Calculations on the gas-phase dissociative ionization e⁻ + SiCl(NH2)2 → SiCl(NH2)⁺ + NH2 + 2 e⁻ with r²SCAN-D4//ωB97X-D3(BJ) (remark: not checked against measurements) yield a minimum energy thermochemically required for the reaction at 0 K of 11.33 eV.
With B2GP-PLYP-D3(BJ)//ωB97X-D3(BJ), we obtain for the polar dissociation of an isolated Pt(CO)$_{4}$ molecule to Pt(CO)$_{3}$⁻ and CO⁺ by electron impact (remark: not checked against measurements) a minimum energy thermochemically required for the reaction at 0 K of 13.43 eV.
Calculations on the gas-phase dissociative ionization e⁻ + Ir(MeCp)(CO) → Ir(MeCp) + CO⁺ + 2 e⁻ with ωB97M-V//ωB97X-D3(BJ) (remark: not checked against measurements; a ground state's spin is unsure) yield a minimum energy thermochemically required for the reaction at 0 K of 17.03 eV.
Calculations on the dissociation of an isolated MoF$_{2}$Cl molecule into MoF$_{2}$ and Cl⁻ upon capture of a free electron with ωB97M-V//ωB97X-D3(BJ) (remark: not checked against measurements) yield a minimum energy thermochemically required for the reaction at 0 K of 0.58 eV.
With ωB97M-V//ωB97X-D3(BJ), we obtain for the reaction SnH$_{3}$(OH)(g) + e⁻ → SnH$_{3}$⁺(g) + OH(g) + 2e⁻ (remark: not checked against measurements) a minimum energy thermochemically required for the reaction at 0 K of 11.38 eV.
Calculations on the gas-phase ion-pair formation e⁻ + AlHMe2 → AlHMe⁺ + CH3⁻ + e⁻ with ωB97M-V//ωB97X-D3(BJ) (remark: not checked against measurements) yield a minimum energy thermochemically required for the reaction at 0 K of 10.02 eV.
With r²SCAN-D4//ωB97X-D3(BJ), we obtain for dissociative attachment of an electron to an isolated SiF$_{4}$(thf) molecule to give SiF$_{3}$(thf) and an atomic fluorine anion (thf: tetrahydrofuran) (remark: not checked against measurements) a minimum energy thermochemically required for the reaction at 0 K of 3.41 eV.
With CCSD(T)//ωB97X-D3(BJ), we obtain for the gas-phase dissociative ionization e⁻ + InMe2(NH3) → InMe(NH3)⁺ + CH3 + 2 e⁻ (remark: not checked against measurements) a minimum energy thermochemically required for the reaction at 0 K of 7.87 eV.
With CCSD(T)//ωB97X-D3(BJ), we obtain for the gas-phase ion-pair process e⁻ + Si(NH$_{2}$)$_{3}$ → Si(NH$_{2}$)$_{2}$⁺ + NH$_{2}$⁻ + e⁻ (remark: not checked against measurements) a minimum energy thermochemically required for the reaction at 0 K of 9.91 eV.
Calculations on the gas-phase dissociative ionization e⁻ + TiCpF3 → TiCpF2 + F⁺ + 2 e⁻ with ωB97M-V//ωB97X-D3(BJ) (remark: not checked against measurements) yield a minimum energy thermochemically required for the reaction at 0 K of 22.59 eV.
With ωB97M-V//ωB97X-D3(BJ), we obtain for the gas-phase dissociative ionization e⁻ + ZrCl3(OMe) → ZrCl2(OMe)⁺ + Cl + 2 e⁻ (remark: not checked against measurements) a minimum energy thermochemically required for the reaction at 0 K of 12.14 eV.
With ωB97M-V//ωB97X-D3(BJ), we obtain for the gas-phase dissociative electron attachment e⁻ + SnCl3(NEtMe) → SnCl3 + NEtMe⁻ (remark: not checked against measurements) a minimum energy thermochemically required for the reaction at 0 K of 1.93 eV.